Simulation summary

bare Ta(110), surface Ta atom (bonded to 10 Ta, and to C and O of the adsorbate; 0.1 Å above the adsorbate-free surface's top heavy atom) beside intact adsorbed HCOOH, coverage 0.81 per nm² by PBEsol ΔSCF on r²SCAN+rVV10 geometries => core-level Ta 4f7/2 binding energy (from the Fermi level, calibrated to one measured line) 22.13 eV, core-level Ta 4f7/2 binding-energy shift (relative to the substrate's own line) 0.56 eV